## a layer of atomic O on the Si-terminated C49-TiSi2(021) surface, axes a < c < b, 4.9 O atoms/nm²
BEEF-vdW on rescaled rev-vdW-DF2 geometries results
remark: the same calculation in rev-vdW-DF2 missed its lab check on pure metals; the real surface would probably be partly covered by its own adatoms
average O adsorption energy referenced to gaseous H$_2$O less H$_2$, negative if exothermic: -1.21 eV